HSE06 predicts that trigonal ZnVCaF6 (space group P312) (+3.6% (0001) biaxial strain, out-of-plane dimension fixed) has a mean distance to the nearest neighbour of 2.118 Å, a shortest distance from Ca to its first shell of neighbours of 2.365 Å and a longest distance from Ca to its first shell of neighbours of 2.365 Å.
r2SCAN gives cubic GaNi2Nb (space group Fm-3m) (at the lattice parameters of VNi2Ga) a mean distance to the nearest neighbour of 2.486 Å and a mean distance from the Nb site to its 8 nearest neighbours of 2.486 Å.
r2SCAN gives trigonal ordered GaP0.5As0.25Sb0.25 (space group P3m1) ([1-100] axis strained by +2%, remaining dimensions unchanged) a mean distance to the nearest neighbour of 2.426 Å, a shortest distance from P to its first shell of neighbours of 2.366 Å and a longest distance from P to its first shell of neighbours of 2.457 Å.
r2SCAN gives tetragonal NbSiAs (space group P4/nmm) (-3% (110) biaxial strain, out-of-plane dimension fixed) a mean distance to the nearest neighbour of 2.540 Å, a shortest distance from Nb to its first shell of neighbours of 2.609 Å and a longest distance from Nb to its first shell of neighbours of 2.738 Å.
r2SCAN predicts that Ni6SiAs (space group P4/mmm) (on the lattice of Ni6SiSb) has a mean distance to the nearest neighbour of 2.498 Å and a mean distance from the As site to its 12 nearest neighbours of 2.563 Å.
r2SCAN predicts that rhombohedral Al2GaBP4 (space group R3m) (at the lattice parameters of GaAl2BAs4) has a mean distance to the nearest neighbour of 2.293 Å and a mean distance from the P site to its first shell of neighbours of 2.371 Å.
HSE06 gives monoclinic Ga2S2Te (space group Cc) (-3% uniaxial deformation along [100]) (remark: doubtful: two programs disagree under PBEsol) a mean distance to the nearest neighbour of 2.316 Å, a shortest distance from S to its first shell of neighbours of 2.212 Å and a longest distance from S to its first shell of neighbours of 2.352 Å.
r2SCAN gives Nb2Hf2GeSi (space group P4mm) (on the lattice of Nb2Ti2GeSi) a mean distance to the nearest neighbour of 2.577 Å and a mean distance from the Hf site to its 8 nearest neighbours of 2.643 Å.
r2SCAN gives rhombohedral NiPtLaSi (space group R3m) (at the lattice parameters of LaPtNiAl) a mean distance to the nearest neighbour of 2.624 Å and a mean distance from the Si site to its 6 nearest neighbours of 2.508 Å.
HSE06 predicts that tetragonal Al4NP2Sb (space group P-4m2) (+1.6% (110) biaxial strain, out-of-plane dimension fixed) has a mean distance to the nearest neighbour of 2.290 Å, a shortest distance from P to its first shell of neighbours of 2.372 Å and a longest distance from P to its first shell of neighbours of 2.374 Å.
HSE06 gives In4AlP4Sb (space group Imm2) (+1.5% uniaxial strain along [010], other dimensions held) a mean distance to the nearest neighbour of 2.553 Å, a shortest distance from P to its first shell of neighbours of 2.436 Å and a longest distance from P to its first shell of neighbours of 2.587 Å.
r2SCAN gives orthorhombic Si2CN4 (space group Aea2) (sheared by +0.75% between the [001] and [100] axes) a mean distance to the nearest neighbour of 1.490 Å, a shortest distance from N to its first shell of neighbours of 1.202 Å and a longest distance from N to its first shell of neighbours of 1.730 Å.
PBEsol gives monoclinic Cd3InZn (space group Cm) (at the lattice parameters of ZnInGa3) a mean distance to the nearest neighbour of 2.584 Å and a mean distance from the Cd site to its first shell of neighbours of 2.741 Å.
r2SCAN predicts that rhombohedral ZrNbCN (space group R3m) (at the lattice parameters of VZrCN) has a mean distance to the nearest neighbour of 2.180 Å and a mean distance from the Nb site to its 6 nearest neighbours of 2.176 Å.
HSE06 predicts that rhombohedral ordered Cd0.8Mg0.2Se (space group R-3m) (at the lattice parameters of Ca4MgSe5) has a mean distance to the nearest neighbour of 2.916 Å and a mean distance from the Cd site to its 6 nearest neighbours of 2.936 Å.
r2SCAN+D3(BJ) predicts that 1T-vanadium(IV) sulfide (space group P-3m1) (sheared by +3.38% between the [11-20] and [0001] axes) has a mean distance to the nearest neighbour of 2.349 Å, a shortest distance from S to its first shell of neighbours of 2.349 Å and a longest distance from S to its first shell of neighbours of 2.354 Å.